| Formula | Symmetry | System | Theory | Remark | Result |
|---|---|---|---|---|---|
| (110) Fe2PtPd surface | P4/mmm, No. 123 | film 9.5 angstroms in thickness | HISS | - | calculated energy gap 0.00 eV |
| YSi3 | I4/mmm, No. 139 | Ca incorporated on the Y sublattice (17-fold site), 1 in every 8 substituted | PBEsol+SOC | doubtful | ΔE_sub 0.71 eV |
| NbPt6In | P4/mmm, No. 123 | - | r2SCAN | - | lattice constant a 3.995 Å; lattice parameter c 7.987 Å |
| CdHg3Te4 | P-4m2, No. 115 | Zn incorporated on the Hg sublattice (site 2 of 2), 1 in every 12 substituted | PBEsol | - | ΔE_sub -0.43 eV |
| Pb2RuBiO6 | P21/c | - | HSE06 | not the ground state | largest single-site spin moment (m_max) 1.800 μB |
| In6Bi2SbSe3 | C2/m, No. 12 | - | PBEsol | - | D(E) averaged from about 0.4 eV below to about 0.4 eV above EF 0.351 states/eV per atom; Hill shear modulus 25.15 GPa; Young's modulus E in the Hill approximation 65.57 GPa; highest zone-center phonon frequency of the computed cell 159.4 cm^-1; polycrystalline Poisson's ratio ν (Hill average) 0.303; polycrystalline longitudinal sound velocity 3.430 km s⁻¹ |
| Ta2NbWS8 | P-6m2, No. 187 | - | r2SCAN | - | D(E) averaged from about 0.4 eV below to about 0.4 eV above EF 0.483 states/eV per atom |
| Ca2RuRh3Si4 | P-4m2, No. 115 | neutral Rh self-interstitial, 30-atom simulation cell | r2SCAN | - | D(E) averaged from about 0.4 eV below to about 0.4 eV above EF 0.366 states/eV per atom |
| Ti2Pt2InSb | I-42d, No. 122 | - | HSE06 | - | lattice constant a 6.154 Å; lattice parameter c 12.38 Å; D_calc 10.24 g/cm3; mean nearest-neighbour distance 2.658 Å; mean interatomic distance between indium and its 10 nearest neighbouring atoms 2.917 Å |
| Ca2LaAgF8 | I4/mmm | neutral Ca vacancy, 24-atom cell | PBEsol+SOC | - | net spin magnetic moment per cell 1.968 μB; largest single-site spin moment (m_max) 0.553 μB; largest absolute orbital contribution to an atom's magnetic moment 0.127 μB |
| TiNbCN | I4_1md, No. 109 | Sb incorporated on the Nb sublattice, 1 in every 8 substituted | r2SCAN | - | D(E) averaged from about 0.4 eV below to about 0.4 eV above EF 0.321 states/eV per atom |
| Ga4Se3S | C2/m, No. 12 | - | HISS+SOC | doubtful | effective mass of electrons 0.46 m_e |